DFT results

aqueous [Zn(C3H4N2)3(H2O)3]²⁺, octahedral, singlet, ligand bound by 3 ring N, protonated at ring N ×3; ligand, in any protonation state: imidazole
functional: B3LYP-D4/C-PCM with no outer waters
Zn–N(ring) bond length: 2.088 Å
Zn–O(water) bond distance: 2.252 Å